First-principles data

Task: estimate the r2SCAN result for an O atom (bonded to 1 Ga and 2 Zn; to 1 Ga and 3 Zn without the defect; 3.20 Å from the defect) at an O vacancy holding one H (charge +1; as H on metal; the missing O was bonded to 4 Zn; nearest metals Zn at 1.7 Å, Zn at 1.9 Å, Zn at 2.1 Å, Zn at 2.4 Å and Zn at 3.4 Å) in amorphous Ga-Zn oxide (Ga:Zn = 1:2) (remark: not checked against measurements; a learned potential made the glass; without the cell's charged background, about 0.2 eV higher per unit of positive charge; with the core hole its sign may differ).
Answer: O 1s BE shift (initial state only) vs. mean O BE of the defect-free film -0.05 eV and O 1s binding energy shift without final-state effects, relative to the same atom in the absence of the defect -0.16 eV

Q: What does r2SCAN give for an O atom (bonded to 2 In and 1 Ga; 3.05 Å from the defect) at an O vacancy (charge +2; the missing O was bonded to 1 In and 2 Ga; nearest metals In at 2.3 Å, Ga at 2.3 Å, Ga at 2.4 Å, In at 2.9 Å and In at 3.4 Å) in amorphous 3:2:1 indium-gallium-zinc oxide (remark: not checked against measurements; a learned potential made the glass; includes a lasting rearrangement of the glass; without the cell's charged background, about 0.2 eV higher per unit of positive charge; with the core hole its sign may differ)?
A: The O 1s BE shift (initial state only) vs. mean O BE of the defect-free film is 0.28 eV and the O 1s binding energy shift without final-state effects, relative to the same atom in the absence of the defect is 0.16 eV.

Q: What does r2SCAN give for an O atom (bonded to 3 In and 1 Ga; 3.03 Å from the defect) at interstitial H (charge +1; as a hydroxyl; nearest metals Ga at 2.5 Å, In at 2.6 Å, In at 2.8 Å, In at 2.8 Å and In at 3.1 Å) in amorphous In-Ga-Zn oxide (In:Ga:Zn = 2:3:1) (remark: not checked against measurements; a learned potential made the glass; without the cell's charged background, about 0.2 eV higher per unit of positive charge; with the core hole its sign may differ)?
A: The O 1s BE shift (initial state only) vs. mean O BE of the defect-free film is 0.45 eV and the O 1s binding energy shift without final-state effects, relative to the same atom in the absence of the defect is 0.04 eV.

Task: estimate the r2SCAN result for an O atom (bonded to 1 In and 2 Ga; 2.15 Å from the defect) at interstitial H (charge +1; as a hydroxyl; nearest metals In at 2.6 Å, Ga at 2.7 Å, In at 2.7 Å, In at 2.8 Å and In at 2.8 Å) in amorphous 3:1:1 indium-gallium-zinc oxide (remark: not checked against measurements; a learned potential made the glass; without the cell's charged background, about 0.2 eV higher per unit of positive charge; with the core hole its sign may differ).
Answer: O 1s BE shift (initial state only) vs. mean O BE of the defect-free film -0.30 eV and O 1s binding energy shift without final-state effects, relative to the same atom in the absence of the defect 0.00 eV

Q: What does r2SCAN give for an O atom (bonded to 1 In and 2 Ga; 3.69 Å from the defect) at an O vacancy (charge 0; the missing O was bonded to 3 Ga; nearest metals Ga at 1.6 Å, Ga at 1.7 Å, Ga at 2.3 Å, Ga at 2.9 Å and Ga at 3.1 Å) in amorphous indium-gallium oxide (1:2 In:Ga) (remark: not checked against measurements; a learned potential made the glass; with the core hole its sign may differ)?
A: The O 1s BE shift (initial state only) vs. mean O BE of the defect-free film is -0.25 eV and the O 1s binding energy shift without final-state effects, relative to the same atom in the absence of the defect is 0.04 eV.

Q: What does r2SCAN give for an O atom (bonded to 2 In and 2 Zn; 2.81 Å from the defect) at an O vacancy holding one H (charge -1; as H on metal; the missing O was bonded to 5 Zn; nearest metals Zn at 1.8 Å, Zn at 1.9 Å, Zn at 2.1 Å, Zn at 2.2 Å and Zn at 2.3 Å) in amorphous In-Zn oxide (In:Zn = 1:2) (remark: not checked against measurements; a learned potential made the glass; it may ionize in a larger cell; metals trap two of the electrons, and in HSE06 such forms are almost never as stable as charge +1; without the cell's charged background, about 0.2 eV higher per unit of positive charge; with the core hole its sign may differ)?
A: The O 1s BE shift (initial state only) vs. mean O BE of the defect-free film is 0.17 eV and the O 1s binding energy shift without final-state effects, relative to the same atom in the absence of the defect is 0.08 eV.

Q: What does r2SCAN give for an O atom (bonded to 2 In, 1 Ga and 1 Zn; 2.81 Å from the defect) at an O vacancy with one H 3.6 Å away (charge -1; as H on metal; the missing O was bonded to 1 In, 2 Ga and 1 Zn; the metals nearest to the vacant site are Ga at 1.3 Å, In at 1.7 Å, Zn at 2.7 Å, Ga at 3.1 Å and Zn at 3.3 Å) in amorphous 2:1:3 indium-gallium-zinc oxide (remark: not checked against measurements; a learned potential made the glass; metals trap two of the electrons, and in HSE06 such forms are almost never as stable as charge +1; without the cell's charged background, about 0.2 eV higher per unit of positive charge; with the core hole its sign may differ)?
A: The O 1s BE shift (initial state only) vs. mean O BE of the defect-free film is -0.09 eV and the O 1s binding energy shift without final-state effects, relative to the same atom in the absence of the defect is -0.34 eV.

Q: What does r2SCAN give for an O atom (bonded to 3 Ga; 3.57 Å from the defect) at an O vacancy (charge 0; the missing O was bonded to 1 In, 1 Ga and 2 Zn; nearest metals Zn at 1.6 Å, Zn at 1.7 Å, In at 2.2 Å, Ga at 2.4 Å and Zn at 2.8 Å) in amorphous In-Ga-Zn oxide (In:Ga:Zn = 1:3:6) (remark: not checked against measurements; a learned potential made the glass; with the core hole its sign may differ)?
A: The O 1s BE shift (initial state only) vs. mean O BE of the defect-free film is -0.01 eV and the O 1s binding energy shift without final-state effects, relative to the same atom in the absence of the defect is -0.25 eV.

Q: What does r2SCAN give for an O atom (bonded to 2 Ga and 1 Zn; 3.11 Å from the defect) at an O vacancy with one H 4.1 Å away (charge -1; as H on metal; the missing O was bonded to 2 Ga and 1 Zn; the metals nearest to the vacant site are Zn at 1.3 Å, Ga at 1.4 Å, Ga at 2.5 Å, Ga at 3.3 Å and Ga at 3.7 Å) in amorphous gallium-zinc oxide (2:1 Ga:Zn) (remark: not checked against measurements; a learned potential made the glass; metals trap two of the electrons; includes a lasting rearrangement of the glass; without the cell's charged background, about 0.2 eV higher per unit of positive charge; with the core hole its sign may differ)?
A: The O 1s BE shift (initial state only) vs. mean O BE of the defect-free film is -0.05 eV and the O 1s binding energy shift without final-state effects, relative to the same atom in the absence of the defect is -0.30 eV.

Task: estimate the r2SCAN result for an O atom (bonded to 3 Ga; 2.58 Å from the defect) at an O vacancy (charge +2; the missing O was bonded to 3 Ga; nearest metals Ga at 1.6 Å, Ga at 2.1 Å, Ga at 2.2 Å, Ga at 3.1 Å and Ga at 3.3 Å) in Ga₂O₃ in the amorphous phase (remark: not checked against measurements; a learned potential made the glass; includes a lasting rearrangement of the glass; without the cell's charged background, about 0.2 eV higher per unit of positive charge; with the core hole its sign may differ).
Answer: O 1s BE shift (initial state only) vs. mean O BE of the defect-free film 0.72 eV and O 1s binding energy shift without final-state effects, relative to the same atom in the absence of the defect 0.16 eV

Task: estimate the r2SCAN result for an O atom (bonded to 2 In and 1 Ga; 2.74 Å from the defect) at interstitial H (charge -1; as a hydroxyl; nearest metals Ga at 2.4 Å, Ga at 2.5 Å, In at 2.6 Å, Ga at 3.0 Å and Ga at 3.1 Å) in amorphous indium-gallium oxide (1:5 In:Ga) (remark: not checked against measurements; a learned potential made the glass; metals trap two of the electrons, and in HSE06 such forms are almost never as stable as charge +1; without the cell's charged background, about 0.2 eV higher per unit of positive charge; with the core hole its sign may differ).
Answer: O 1s BE shift (initial state only) vs. mean O BE of the defect-free film -0.14 eV and O 1s binding energy shift without final-state effects, relative to the same atom in the absence of the defect -0.13 eV

Q: What does r2SCAN give for an O atom (of a hydroxyl; neighbours Zn at 2.01 Å (which has 4 O), In at 2.27 Å (5 O), In at 2.62 Å (7 O); H at 0.970 Å; 0.97 Å from the defect) at interstitial H (charge +1; as a hydroxyl; nearest metals Zn at 2.4 Å, In at 2.7 Å, In at 2.8 Å, Zn at 2.9 Å and Ga at 3.2 Å) in amorphous 1:4:1 indium-gallium-zinc oxide (remark: not checked against measurements; a learned potential made the glass; without the cell's charged background, about 0.2 eV higher per unit of positive charge; with the core hole its sign may differ)?
A: The O 1s BE shift (initial state only) vs. mean O BE of the defect-free film is 1.32 eV and the O 1s binding energy shift without final-state effects, relative to the same atom in the absence of the defect is 1.72 eV.

Q: What does r2SCAN give for an O atom (bonded to 4 In; 3.65 Å from the defect) at an O vacancy holding one H (charge +1; as H on metal; the missing O was bonded to 1 In and 2 Zn; nearest metals Zn at 1.9 Å, In at 1.9 Å, Zn at 2.4 Å, In at 3.4 Å and In at 3.5 Å) in amorphous In-Zn oxide (In:Zn = 2:1) (remark: not checked against measurements; a learned potential made the glass; without the cell's charged background, about 0.2 eV higher per unit of positive charge; with the core hole its sign may differ)?
A: The O 1s BE shift (initial state only) vs. mean O BE of the defect-free film is 0.24 eV and the O 1s binding energy shift without final-state effects, relative to the same atom in the absence of the defect is 0.01 eV.

Q: What does r2SCAN give for an O atom (bonded to 2 In and 1 Ga; 2.30 Å from the defect) at interstitial H (charge +1; as a hydroxyl; nearest metals In at 2.4 Å, In at 2.4 Å, In at 3.0 Å, Ga at 3.1 Å and Ga at 3.1 Å) in amorphous indium-gallium oxide (2:1 In:Ga) (remark: not checked against measurements; a learned potential made the glass; without the cell's charged background, about 0.2 eV higher per unit of positive charge; with the core hole its sign may differ)?
A: The O 1s BE shift (initial state only) vs. mean O BE of the defect-free film is -0.24 eV and the O 1s binding energy shift without final-state effects, relative to the same atom in the absence of the defect is 0.02 eV.

Task: estimate the r2SCAN result for an O atom (bonded to 2 Ga and 1 Zn; 3.09 Å from the defect) at an O vacancy holding one H (charge +1; as H on metal; the missing O was bonded to 3 Ga; nearest metals Ga at 1.7 Å, Ga at 1.8 Å, Ga at 2.6 Å, Ga at 3.3 Å and Ga at 3.4 Å) in amorphous gallium-zinc oxide (5:1 Ga:Zn) (remark: not checked against measurements; a learned potential made the glass; includes a lasting rearrangement of the glass; without the cell's charged background, about 0.2 eV higher per unit of positive charge; with the core hole its sign may differ).
Answer: O 1s BE shift (initial state only) vs. mean O BE of the defect-free film 0.49 eV and O 1s binding energy shift without final-state effects, relative to the same atom in the absence of the defect -0.09 eV

Task: estimate the r2SCAN result for an O atom (bonded to 2 In and 1 Ga; 3.65 Å from the defect) at interstitial H (charge +1; as a hydroxyl; nearest metals In at 2.7 Å, In at 2.7 Å, In at 2.7 Å, In at 3.2 Å and In at 3.2 Å) in amorphous In-Ga-Zn oxide (In:Ga:Zn = 10:1:1) (remark: not checked against measurements; a learned potential made the glass; the structure isn't a minimum in HSE06; without the cell's charged background, about 0.2 eV higher per unit of positive charge; with the core hole its sign may differ).
Answer: O 1s BE shift (initial state only) vs. mean O BE of the defect-free film -0.56 eV and O 1s binding energy shift without final-state effects, relative to the same atom in the absence of the defect 0.12 eV

Task: estimate the r2SCAN result for an O atom (bonded to 3 In and 1 Zn; 2.69 Å from the defect) at an O vacancy (charge 0; the missing O was bonded to 2 In and 2 Zn; nearest metals In at 1.7 Å, In at 2.0 Å, Zn at 2.1 Å, Zn at 2.5 Å and In at 3.6 Å) in amorphous In-Zn oxide (In:Zn = 1:1) (remark: not checked against measurements; a learned potential made the glass; with the core hole its sign may differ).
Answer: O 1s BE shift (initial state only) vs. mean O BE of the defect-free film 0.43 eV and O 1s binding energy shift without final-state effects, relative to the same atom in the absence of the defect 0.24 eV

Q: What does r2SCAN give for an O atom (bonded to 5 In; to 4 In without the defect; 3.79 Å from the defect) at an O vacancy holding two H (charge +2; as one H on metal and a hydroxyl; the missing O was bonded to 4 In; nearest metals In at 2.1 Å, In at 2.1 Å, In at 2.4 Å, In at 2.6 Å and In at 3.5 Å) in amorphous In2O3 (remark: not checked against measurements; a learned potential made the glass; without the cell's charged background, about 0.2 eV higher per unit of positive charge; with the core hole its sign may differ)?
A: The O 1s BE shift (initial state only) vs. mean O BE of the defect-free film is 0.39 eV and the O 1s binding energy shift without final-state effects, relative to the same atom in the absence of the defect is 0.31 eV.

Q: What does r2SCAN give for an O atom (bonded to 2 In and 2 Zn; to 2 In and 1 Zn without the defect; 2.73 Å from the defect) at an O vacancy with one H 3.0 Å away (charge -1; as H on metal; the missing O was bonded to 1 In, 1 Ga and 1 Zn; the metals nearest to the vacant site are Zn at 1.6 Å, In at 2.0 Å, Ga at 2.5 Å, Zn at 3.1 Å and Zn at 3.5 Å) in InGaZnO₄ (amorphous, quench rate = 270 K/ps) (remark: not checked against measurements; a learned potential made the glass; it may ionize in a larger cell; metals trap two of the electrons, and in HSE06 such forms are almost never as stable as charge +1; includes a lasting rearrangement of the glass; without the cell's charged background, about 0.2 eV higher per unit of positive charge; with the core hole its sign may differ)?
A: The O 1s BE shift (initial state only) vs. mean O BE of the defect-free film is 0.11 eV and the O 1s binding energy shift without final-state effects, relative to the same atom in the absence of the defect is 0.31 eV.

Task: estimate the r2SCAN result for an O atom (bonded to 1 Ga and 2 Zn; 3.57 Å from the defect) at interstitial H (charge +1; as a hydroxyl; nearest metals Zn at 2.4 Å, Ga at 2.4 Å, Zn at 2.4 Å, Ga at 2.6 Å and Zn at 3.0 Å) in amorphous gallium-zinc oxide (1:1 Ga:Zn) (remark: not checked against measurements; a learned potential made the glass; without the cell's charged background, about 0.2 eV higher per unit of positive charge; with the core hole its sign may differ).
Answer: O 1s BE shift (initial state only) vs. mean O BE of the defect-free film -0.30 eV and O 1s binding energy shift without final-state effects, relative to the same atom in the absence of the defect 0.43 eV

Q: What does r2SCAN give for an O atom (bonded to 4 In; 3.04 Å from the defect) at an O vacancy with one H 3.6 Å away (charge -1; as H on metal; the missing O was bonded to 3 In and 1 Ga; the metals nearest to the vacant site are Ga at 1.3 Å, In at 1.7 Å, In at 2.6 Å, In at 2.6 Å and In at 3.7 Å) in amorphous indium-gallium oxide (3:1 In:Ga) (remark: not checked against measurements; a learned potential made the glass; metals trap two of the electrons, and in HSE06 such forms are almost never as stable as charge +1; without the cell's charged background, about 0.2 eV higher per unit of positive charge; with the core hole its sign may differ)?
A: The O 1s BE shift (initial state only) vs. mean O BE of the defect-free film is -0.32 eV and the O 1s binding energy shift without final-state effects, relative to the same atom in the absence of the defect is -0.01 eV.

Task: estimate the r2SCAN result for an O atom (bonded to 3 In and 1 Zn; 2.82 Å from the defect) at an O vacancy with one H 4.2 Å away (charge -1; as H on metal; the missing O was bonded to 1 In and 2 Ga; the metals nearest to the vacant site are Zn at 1.7 Å, In at 1.8 Å, In at 2.3 Å, In at 2.4 Å and Ga at 3.5 Å) in amorphous 4:1:1 indium-gallium-zinc oxide (remark: not checked against measurements; a learned potential made the glass; metals trap two of the electrons, and in HSE06 such forms are almost never as stable as charge +1; without the cell's charged background, about 0.2 eV higher per unit of positive charge; with the core hole its sign may differ).
Answer: O 1s BE shift (initial state only) vs. mean O BE of the defect-free film 0.20 eV and O 1s binding energy shift without final-state effects, relative to the same atom in the absence of the defect 0.17 eV

Task: estimate the r2SCAN result for an O atom (bonded to 1 In, 1 Ga and 2 Zn; 2.87 Å from the defect) at an O vacancy (charge 0; the missing O was bonded to 2 In and 2 Ga; nearest metals In at 1.9 Å, Ga at 2.1 Å, Ga at 2.2 Å, In at 2.4 Å and Zn at 2.9 Å) in amorphous In-Ga-Zn oxide (In:Ga:Zn = 2:1:2) (remark: not checked against measurements; a learned potential made the glass; it may ionize in a larger cell; with the core hole its sign may differ).
Answer: O 1s BE shift (initial state only) vs. mean O BE of the defect-free film 0.00 eV and O 1s binding energy shift without final-state effects, relative to the same atom in the absence of the defect 0.11 eV

Task: estimate the r2SCAN result for an O atom (bonded to 1 Ga and 2 Zn; 2.94 Å from the defect) at an O vacancy holding two H (charge 0; as two H on metals; the missing O was bonded to 1 Ga and 3 Zn; nearest metals Ga at 1.6 Å, Zn at 2.1 Å, Zn at 2.2 Å, Zn at 3.0 Å and Zn at 3.5 Å) in amorphous gallium-zinc oxide (1:5 Ga:Zn) (remark: not checked against measurements; a learned potential made the glass; includes a lasting rearrangement of the glass; with the core hole its sign may differ).
Answer: O 1s BE shift (initial state only) vs. mean O BE of the defect-free film -0.38 eV and O 1s binding energy shift without final-state effects, relative to the same atom in the absence of the defect 0.12 eV